DFT results

We ran r²SCAN on Ti3Ag3S8 (R-3m) and found that its formation energy is -1.0 eV per atom.
When Zr2PtNi (Pmn21) is calculated with optB86b-vdW (remark: doubtful: it includes the strain energy of another functional's geometry), the formation energy is -0.8 eV per atom.
We ran SevenNet-l3i5 (machine-learned potential) on Cu2ZnAl2 (Pmmn) and found that its formation energy is -0.2 eV per atom.
We ran HSE06 on LaAlS3 (R-3c) and found that its formation energy is -1.7 eV per atom.
We ran mBEEF on RbLi2F3 (Immm) (remark: doubtful: it includes the strain energy of another functional's geometry) and found that its formation energy is -3.1 eV per atom.
We ran LDA on PtZn4Ag4 (Cm) (remark: doubtful: it includes the strain energy of another functional's geometry) and found that its formation energy is -0.1 eV per atom.
When Sr4As3PF4 (Cm) is calculated with MS1 (remark: doubtful: it includes the strain energy of another functional's geometry), the formation energy is -2.4 eV per atom.
We ran LAK on BaSrCaAg3O6 (Cm) (remark: doubtful: it includes the strain energy of another functional's geometry) and found that its formation energy is -1.7 eV per atom.
We ran HSE06 on Ir4SbAs3Te4 (P1) (remark: doubtful: two programs disagree under PBEsol) and found that its formation energy is -0.6 eV per atom.
When Hg2Zn3Se5 (Imm2) is calculated with r2SCAN+SOC (remark: doubtful: it includes the strain energy of another functional's geometry), the formation energy is -0.6 eV per atom.
When Pd2Au3In8 (Cmmm) is calculated with PBEsol, the formation energy is -0.3 eV per atom.
When YScAgCu (F-43m) is calculated with r²SCAN, the formation energy is -0.2 eV per atom.
When SrLiCuO2 (P-4m2) is calculated with r²SCAN, the formation energy is -1.9 eV per atom.
When Mn4PdPtNi6 (C2/m) is calculated with MACE-MPA-0 (machine-learned potential), the formation energy is -0.1 eV per atom.
When C2Sn5Pb (Pmm2) is calculated with PBEsol, the formation energy is 0.7 eV per atom.
When GaAl2N2P (Cm) is calculated with r²SCAN, the formation energy is -0.8 eV per atom.
When Rh2CoAl (P3m1) is calculated with r²SCAN, the formation energy is -0.2 eV per atom.
We ran PBEsol on Sr2CdSb2 (Cmc21) and found that its formation energy is -0.9 eV per atom.
We ran PBEsol on CaZnO2 (Pnma) and found that its formation energy is -2.2 eV per atom.
When Zr3TiNb2Sb2 (I4mm) is calculated with N12, the formation energy is -0.4 eV per atom.
When Y2GeO5 (C2/c) is calculated with SevenNet-0 (machine-learned potential), the formation energy is -3.0 eV per atom.
We ran vdW-DF-cx on Hf3Mn2Ir (P4/mmm) (remark: doubtful: it includes the strain energy of another functional's geometry) and found that its formation energy is -0.5 eV per atom.
We ran PET-OMat-S+D3(BJ) (machine-learned potential) on InGa2S2Se (Cm) and found that its formation energy is -0.6 eV per atom.
When TiSiGe (Fdd2) is calculated with vdW-DF2 (remark: doubtful: it includes the strain energy of another functional's geometry), the formation energy is 0.0 eV per atom.